{"formula": "cubic LaAu3", "sg": "Fm-3m", "xc": "r²SCAN", "nearest neighbours (Au–Au) [Å]": 3.08, "nearest neighbours (La–Au) [Å]": 3.08}
{"formula": "MgFeZn", "sg": "Imma", "xc": "r²SCAN", "states at the Fermi level per eV per atom of its element (Fe 3d)": 0.81, "states at the Fermi level per eV per atom of its element (Zn 3d)": 0.012}
{"formula": "CoRhIr", "sg": "Imm2", "xc": "r²SCAN", "computed band gap [eV]": 0.00}
{"formula": "rhombohedral AgScS2", "sg": "R-3m", "xc": "r²SCAN", "volume [Å³/atom]": 19.4}